Calculated properties

Task: estimate the DFT-HSE06 result for Mn2FeRuNi2Ga2 in P-4m2.
Answer: theoretical band gap 0.00 eV

Q: What does DFT-HSE06 give for a (11-20) film of Ca2AgAuAs2 (about 9 Å thick, with Li for the outermost Ag)?
A: The theoretical band gap is 1.08 eV.

Task: estimate the DFT-PBEsol result for a (11-20) slab of Co$_4$Pt$_2$Cu in R-3m, No. 166 (5.2 Å film).
Answer: net moment 1.14 μB/atom

Q: What does DFT-HSE06 give for silicon-site tin (SnSi) in HfNi$_4$Si$_2$ in P4$_2$/mnm, No. 136 (1 in 8)?
A: The substitution energy is 1.89 eV.

Task: estimate the DFT-r2SCAN result for magnesium-site tellurium (TeMg) in antifluorite Mg$_2$Ge (1 in 32).
Answer: lattice constant a 6.407 Å, mean distance from the doped site to its 4 nearest neighbours 2.863 Å and change in volume per atom 1.907 %

Q: What does r²SCAN+rVV10 give for a neutral sulfur-site vacancy (VS) (site 2 of 4) in TiMoS$_2$Se$_2$ in Pm, No. 6 (24-atom cell)?
A: The density of states within about 0.4 eV of the Fermi level is 0.339 states/eV per atom.

Q: What does MS-B86bl give for tin-site tantalum (TaSn) in L12 Ni$_3$Sn in Pm-3m, No. 221 (1 in 8) (remark: doubtful: it includes the strain energy of another functional's geometry)?
A: The substitution energy is -0.77 eV.

Task: estimate the DFT-PBEsol result for a neutral nickel-site vacancy (VNi) (next to 2 Fe, 2 Ge and 8 Ni) in FeNi$_6$Ge in P4/mmm, No. 123 (32-atom cell).
Answer: density of states within about 0.4 eV of the Fermi level 0.825 states/eV per atom, spin polarisation near the Fermi level -30.13 %, net spin moment of the cell 20.71 μB and largest spin moment on one atom 2.937 μB

Task: estimate the DFT-PBEsol result for a neutral cobalt-site vacancy (VCo) (14-fold site) in Fe$_4$Co$_3$Ni in Pmmm, No. 47 (32-atom cell, from the pure elements).
Answer: defect formation energy 1.63 eV

Q: What does r²SCAN+rVV10 give for iridium-site iron (FeIr) (site 1 of 2) in Sc$_2$Ir$_3$Rh$_3$B$_4$ in P2/m, No. 10 (1 in 6)?
A: The density of states within about 0.4 eV of the Fermi level is 0.358 states/eV per atom.

Q: What does HISS give for a (001) slab of ZrTaC$_2$ in P4/nmm, No. 129 (9.1 Å film) (remark: doubtful: it includes the strain energy of another functional's geometry)?
A: The surface energy is 1.74 J/m2.

Task: estimate the DFT-HSE06 result for the (10-10) surface of LiAuH2 in R-3m (9.1 Å film).
Answer: distance between the film's outermost nuclei 8.773 Å and shortest distance between two atoms 1.622 Å

Task: estimate the optB86b-vdW result for a (10-10) slab of Hf$_6$GaSb$_2$ in P-62m, No. 189 (19.4 Å film).
Answer: work function 4.05 eV

Q: What does DFT-PBEsol give for a (11-20) slab of MgPbF$_6$ in R-3, No. 148 (13.3 Å film)?
A: The electron affinity is 6.79 eV.

Task: estimate the HSEsol+SOC result for a nanosheet of Bi$_2$Sb$_4$STe$_8$ in Cm, No. 8 (1 layer).
Answer: ionization energy 5.26 eV

Q: What does PET-MAD-S 1.6 (machine-learned potential) give for a (101) slab of Pt$_4$PdAu in P4/mmm, No. 123 (10.8 Å film)?
A: The surface energy is 1.64 J/m2.